| crystal | symmetry | case | theory | remark | surface energy [J/m²] | lab value |
|---|---|---|---|---|---|---|
| CuSn4 | Ccce | (110) surface, 8.3 Å film | PET-OMat-S (machine-learned potential) | - | 0.41 | - |
| HfO₂ (hafnium oxide) | Pbca | (001) surface plane, 15.2 Å film | PBE | doubtful: it includes the strain energy of another functional's geometry | 1.60 | - |
| Pt₃Hg | Pm-3m | (111) surface plane, 4.6 Å film | WC | doubtful: it includes the strain energy of another functional's geometry | 1.39 | - |
| GaAl₃Sb₄ | R3m | (11-20) surface plane, 8.8 Å film | PBE | - | 0.51 | - |
| GaP (gallium phosphide) | - | (110) surface plane, 11.7 Å film | WC | - | 0.87 | surface energy = 1.9 J/m² (zinc-blende, (110) face) |
| InAlN₂ | Pna2₁ | (100) surface plane, 8.6 Å film | r2SCAN | - | 1.83 | - |
| Cd3Se2Te | P3m1 | (11-20) surface, 4.4 Å film | TPSS | doubtful: it includes the strain energy of another functional's geometry | 0.17 | - |
| zircon-type yttrium arsenate | I4₁/amd | (110) surface plane, 7.5 Å film | PBEsol | - | 0.88 | - |
| ScCuTe₂ | P3m1 | (11-20) surface plane, 6.3 Å film | PBE | - | 0.43 | - |
| CoNiSi4 | C2/m | (100) surface, 12.3 Å film | PBE | doubtful: it includes the strain energy of another functional's geometry | 1.34 | - |
| AlN (aluminum nitride) | - | (10-10) surface plane, 13.5 Å film | PET-OMat-S (machine-learned potential) | - | 2.16 | - |
| Sr₃CrN₃ | P6₃/m | (0001) surface plane, 7.9 Å film | PET-OMat-S (machine-learned potential) | - | 0.47 | - |